First-principles data

When an ordered monolayer of the thiol C18H38S (R-SH → RS* + H*, R = octadecyl, H* on a surface anion) on bare tetragonal SrTiO3(001), TiO2-ended (4.95 molecules per nm², 3 per cell) is calculated with rev-vdW-DF2 (remark: this kind of calculation missed its lab check; such changes were mostly too negative; protons moved, so the layer isn't quite the equation's product), the vacuum level shift ΔE_vac on coating, excluding band bending is -0.28 eV.
When Cl occupying the oxygen site in amorphous 2:1:2 In-Ga-Zn oxide (at an O site originally bonded to Zn at 1.88 Å, Ga at 2.07 Å, In at 2.16 Å, In at 2.34 Å, Fermi level at the conduction band minimum, against ½Cl2 and ½O2) is calculated with DFT-HSE06 (remark: a learned potential made the glass; not checked against measurements; one site in one model; includes a lasting rearrangement of the glass), the energy required to form the defect in charge state +1 is 1.86 eV.
When a free-standing fluorite-type CeO2 (Fm-3m) nanosheet with (111) faces and 5 cation layers (at +2% biaxial strain, bare) is calculated with r²SCAN+rVV10 (remark: not checked against measurements), the interlayer spacing between cation layers 1 and 2 (numbered from the surface, averaged over both faces) is 3.042 Å and the interlayer spacing between cation layers 2 and 3 (numbered from the surface, averaged over both faces) is 3.067 Å.
When the aqueous cleavage of the Zr-O bond of Zr(OH)F2-OZr(OH)3 (a cluster model of ZrO2) by H3PO4 (3 further explicit waters, etchant at 1 mol/L, a path on which the metal first binds the new group) is calculated with ωB97M-V/SMD//B3LYP-D4 (remark: this method missed its lab check; the metal has fewer neighbors than in many solids, so may react far more easily than its film; the metal may hold too few waters; ωB97M-V's barriers on metals are below measured ones; forms with a further bridge, which can be much lower, were left out), the contribution of the gas-phase electronic energy to Δ‡G at T = 25 °C is 97.7 kJ mol⁻¹, the implicit-solvent correction to the activation free energy at 25 °C is -48.8 kJ mol⁻¹, the ZPE contribution to ΔG‡ at 25 °C is -3.7 kJ mol⁻¹, the thermal contribution to the activation enthalpy (excluding zero-point energy) at 25 °C is -2.7 kJ mol⁻¹ and the contribution of the entropy of activation to ΔG‡ at 25 °C (−TΔS‡) is 6.3 kJ mol⁻¹.